HoSe2 in P4/nmm, electron transport by r2SCAN + spin-orbit coupling (remark: The undoped crystal's own electrons and holes change the coefficient by 10 μV/K or more up to 10²¹ per cm³ at 300 K, up to 10²¹ at 600 K and up to 10²¹ at 900 K, and the second set's often at heavier doping and lower temperature too. Those values, of which some even have their sign reversed, hang on the overlap, and on giving electrons and holes the same relaxation time. r2SCAN can close a real gap) → Seebeck coefficient S at T = 600 K and doping concentration 1e+18 cm⁻³ 1 μV K⁻¹, Seebeck coefficient S at T = 600 K and doping concentration 1e+19 cm⁻³ 1 μV K⁻¹, Seebeck coefficient S at T = 600 K and doping concentration 1e+20 cm⁻³ 1 μV K⁻¹, Seebeck coefficient S at T = 600 K and doping concentration 1e+21 cm⁻³ 2 μV K⁻¹